Task: estimate the scalar-relativistic r²SCAN result for an isolated pair of neutral Cl and Pb atoms (lowest electronic state found).
Answer: HOMO energy at 1.3 Å -2.92 eV, HOMO energy at 1.4 Å -2.97 eV, HOMO energy at 1.5 Å -3.02 eV, HOMO energy at 1.6 Å -3.09 eV, HOMO energy at 1.8 Å -3.28 eV and HOMO energy at 2 Å -3.54 eV

Q: What does DFT (PBEsol) give for antipolar orthorhombic (Pbca) ZrO2 with Mg on 3.12% of the cation sites and compensating vacancies on 1.56% of the O sites (clamped to the polar phase's (111) plane at +3% biaxial strain, in its own lowest orientation, one quasi-random Zr31MgO63 cell) (remark: not checked against measurements)?
A: The min(apc, bpc, cpc) is 5.101 Å, the intermediate edge length of the pseudocubic cell is 5.132 Å and the longest cell edge in the pseudocubic setting is 5.316 Å.

Q: What does ωB97M-V/SMD//B3LYP-D4 give for H₃O⁺-assisted Si–O bond scission by HF in the tin silicate cluster Si(OH)₃-OSn(OH)₃ in water (microsolvated by 3 additional H2O, c(preassociated etchant) = 1 mol/L, associative path) (remark: this method missed its lab check; includes the metal's uptake of water; the metal may hold too few waters; forms with a further bridge, which can be much lower, were left out)?
A: The electronic energy of the post-reactive complex measured from the reactants at infinite separation is -152.1 kJ mol⁻¹.

Q: What does r²SCAN+rVV10 give for Zn/Co(0001) surface alloy with 0.25 ML Zn in the top layer (remark: the added element's arrangement is assumed)?
A: The work function is 4.88 eV.

Q: What does PBEsol ΔSCF on r²SCAN+rVV10 geometries give for an F atom (bonded to Hf; accepting an H bond from O; one of 3 alike) of intact adsorbed HfF4 on 4H-SiC(0001) surface functionalized with one OH at each top-layer Si site (θ = 1.02 nm⁻²) (remark: not checked against measurements; an idealized termination)?
A: The F 1s CLS vs. Hf-bonded F in gas-phase HfF₄ is -3.38 eV.

Task: estimate the ωB97X-D3(BJ) result for gaseous RuH(PhEt)(NH2) (PhEt: ethylbenzene).
Answer: permanent dipole moment 2.90 D

Q: What does harmonic transition-state theory on optB88-vdW//rev-vdW-DF2 give for the reaction SiH2* → SiH* + H* on Co/Si-terminated CoSi(100) precovered with 12.8 Si per nm² (1.17 nm² cell) (remark: the same calculation in rev-vdW-DF2 missed its lab check on clean surfaces' barriers; the surface itself rearranges; the layer rearranges into a higher form than its reference, and a lower one may exist)?
A: The 300 °C reverse rate constant per site at unit coverages, log10(k/s⁻¹) is 9.5.

Task: estimate the HSE06 hybrid DFT result for Ag adatom on free-standing monolayer 2H-WS₂ (remark: such sites, shapes and spins missed their lab check).
Answer: μ_spin, net, at charge +1 0.0 Bohr magnetons, nearest-neighbour Ag–S distance in charge state +1 2.68 Å, z(Ag) − z(outer atomic plane), charge state q = +1 1.97 Å, Bader net charge on silver in charge state +1 0.63 e, μ_spin, net, at charge 0 1 Bohr magnetons and nearest-neighbour Ag–S distance in charge state 0 2.92 Å

Task: estimate the B2GP-PLYP-D3(BJ)//ωB97X-D3(BJ) result for the gas-phase ion-pair formation e⁻ + BMe(OiPr) → B(OiPr)⁺ + CH3⁻ + e⁻ (remark: not checked against measurements).
Answer: thermodynamic threshold energy at 0 K 10.84 eV

Q: What does scalar-relativistic CCSD(T) give for a single gas-phase pair of neutral Zr and I atoms (lowest state found, referenced to the free atoms) (remark: not checked against measurements; less sure, as one determinant describes the pair poorly)?
A: The E_int at R = 1.3 Å is 85.75 eV, the E_int at R = 2 Å is 2.553 eV, the E_int at R = 2.2 Å is -1.213 eV and the E_int at R = 2.4 Å is -2.819 eV.

Q: What does r²SCAN+rVV10 give for the reaction C5H14NSi* + H2 → SiMe3(NMe2) + H* at a full inhibitor layer of (dimethylamino)trimethylsilane (bound by SiMe3(NMe2) → SiC5H14N* + ½ H2; 2.0 per nm²) on bare Mo(110) (1.54 nm² cell) (remark: this method missed its lab check on layers' densities and losses)?
A: The reaction barrier from the adsorbed state is 0.20 eV, the ETS relative to the separated reactants is -0.03 eV, the maximum barrier from a local minimum on the reaction path is 1.32 eV, the E(adsorbed products) − E(separated reactants) is -0.59 eV, the reaction energy to the fully separated products, referenced to the separated reactants is 0.46 eV and the byproduct desorption energy, E_des is 1.05 eV.

Q: What does B3LYP-D4/C-PCM give for the second transition state in the aqueous cleavage of the Si-O bond of Si(OH)3-OAs(OH)2 (a cluster model of arsenic-doped oxide) by HF2⁻ (3 further explicit waters, etchant at 1 mol/L, associative path; at this point: H transfer)?
A: The interatomic distance r(Si-O) for the bond to the departing group is 1.852 Å and the imaginary frequency (absolute value) is 237 cm⁻¹.

Q: What does CCSD(T)//ωB97X-D3(BJ) give for gaseous SiI4 (name: silicon tetraiodide)?
A: The vertical ionisation energy (VIE) is 9.38 eV.

Task: estimate the PBE0-D3(BJ)/SMD//B3LYP-D4 with 12 explicit outer waters result for [Ga(H₂O)₆]³⁺ + H₂PO₄⁻ ⇌ [Ga(H₂PO₄)(H₂O)₅]²⁺ + H₂O in water (ligand, in any protonation state: phosphate) (remark: the same calculation in ωB97M-V/SMD missed its lab check; the method's mean absolute error on like measurements is 2.2 log units).
Answer: log10 K_assoc at T = 25 °C 3.8

Task: estimate the HSE06 hybrid DFT result for interstitial H in 2H-MoSe2 in P63/mmc (remark: not checked against measurements).
Answer: upper limit of the stable charge-state range 1 e

Q: What does r²SCAN+rVV10 with PBEsol's Born charges and ε∞ give for a (001) TiO₂/GeO₂ SL (anatase) (2 and 2 cation planes in turn, stress-free, space group P21/m, the ideal anatase cell's axes a ≤ b, single domain at 0 K and fixed strain) (remark: this method missed its lab check)?
A: The out-of-plane εr between E = ±1 MV/cm is 12.8, the out-of-plane polarisation induced by a field of 1 MV/cm is 1.05 μC cm⁻² and the energy storage density at 1 MV/cm perpendicular to the layers is 0.53 J/cm³.

Q: What does ωB97M-V//ωB97X-D3(BJ) give for gaseous TiFCl2⁻ (triplet, anion of: dichlorofluorotitanium) (remark: the singlet is spin-contaminated, so the true gap may differ much)?
A: The triplet-to-singlet electronic energy change is 0.20 eV.

Task: estimate the binary-encounter-Bethe (BEB) theory on Hartree-Fock orbitals with an ωB97M-V threshold result for gaseous TaCl3(OiPr) (name: trichloro(isopropoxo)tantalum) (remark: not checked against measurements; Hartree-Fock's electronic state may differ from DFT's).
Answer: electron collisional ionisation rate coefficient in a Maxwellian plasma with kT_e = 2 eV 5.1e-16 m³/s, electron collisional ionisation rate coefficient in a Maxwellian plasma with kT_e = 3 eV 3.7e-15 m³/s, electron collisional ionisation rate coefficient in a Maxwellian plasma with kT_e = 5 eV 2.5e-14 m³/s and electron collisional ionisation rate coefficient in a Maxwellian plasma with kT_e = 10 eV 1.4e-13 m³/s

Q: What does transition-state theory on rev-vdW-DF2//r²SCAN+rVV10 give for the reaction [C3H4F3S]* + MoCl5 → Cl* + [C3H4F3S]MoCl4 at a full inhibitor layer of CF3C2H4SH (bound by CF3C2H4SH + OH* → C3H4SF3* + H2O; 2.7 per nm²) on amorphous Al₂O₃ with 7.2×10¹⁴ OH/cm² (in-plane cell area 1.11 nm², pressure of the gas 10 Pa) (remark: not checked against measurements; no saddle was found; one patch of a glass that a learned potential made; the products lie above the transition state; the slab has a lower form; with estimated vibrations)?
A: The log10 of the reaction probability at 400 °C is 0.0.

Task: estimate the r²SCAN+rVV10 result for rutile TiO₂ codoped with 1 Al_Ti and 1 P_Ti per 16 f.u. (energetically preferred among sampled configurations, mechanically free, P1 structure) (remark: not checked against measurements; the rutile cell can't hold a distortion that may lower it).
Answer: average Ti bond length 1.939 Å, shortest Ti bond length 1.738 Å, effective number of neighbours coordinating titanium 5.6, maximum Ti displacement from the ideal position 0.26 Å, average Al bond length 1.906 Å and shortest Al bond length 1.882 Å

Q: What does transition-state theory on ωB97M-V//r²SCAN+rVV10 give for the reaction [C5H7O2]* + HfCp(NMe2)3 → NMe2* + [C5H7O2]Hf(C5H5)(NMe2)2 (HfCp(NMe2)3 = (cyclopentadienyl)tris(dimethylamido)hafnium) at a full inhibitor layer of acetylacetone (enol) (bound by Hacac + NH2* → C5H7O2* + NH3; 3.4 per nm²), less one molecule per cell, on a-Si₃N₄ with 4.3 NH₂/nm² and 4.3 NH/nm² (in-plane cell area 1.16 nm², pressure of the gas 10 Pa) (remark: not checked against measurements; from a constrained structure, not a true saddle; its edge-sharing tetrahedra may be unusually reactive; one patch of a glass that a learned potential made; the slab has a lower form; with estimated vibrations)?
A: The lg(k/s⁻¹) for the reaction starting from the adsorbed state, 250 °C is -30.8.

Task: estimate the ωB97M-V//ωB97X-D3(BJ) result for the reaction CFBr₂I(g) + e⁻ → CFBrI(g) + Br⁻(g) (remark: not checked against measurements).
Answer: thermodynamic threshold energy at 0 K -0.78 eV

Q: What does r²SCAN+rVV10 give for the reaction O-Hf(C5H5)(OH)2* + H2O → O-Hf(OH)3* + CpH (co-reactant's ligand exchange; following O-H* + HfCp(NMe2)3 → O-Hf(C5H5)(NMe2)2* + HNMe2 and then O-Hf(C5H5)(NMe2)2* + H2O → O-Hf(C5H5)(NMe2)(OH)* + HNMe2 and then O-Hf(C5H5)(NMe2)(OH)* + H2O → O-Hf(C5H5)(OH)2* + HNMe2; the grafted Hf is bonded to one O of the surface) on α-cristobalite SiO₂(101) with 4.9 single Si-OH groups per nm² (slab model with a 1.63 nm² lateral cell) (remark: this method missed its lab check on barriers; a higher saddle may lie on the way)?
A: The energy barrier measured from the adsorbed state is 1.25 eV, the ETS relative to separated reactants is 0.50 eV and the reverse barrier from the adsorbed products is 0.59 eV.

Task: estimate the r2SCAN meta-GGA result for In-doped 4H-SiC (P6₃mc, 1.0×10²¹ cm⁻³, 2.08% of C sites substituted) (dopants: neutral and periodic, site: hexagonal, neighbors: 4 Si, lattice: undoped r2SCAN, site symmetry: 3m, SOC: off) (remark: not checked against measurements; another form is close in energy, and other methods may prefer it).
Answer: Ω_cell × rms hole–dopant matrix element Mkk′ for k and k′ 0.68 Å⁻¹ apart at 0.26 eV from the band edge 45 eV Å³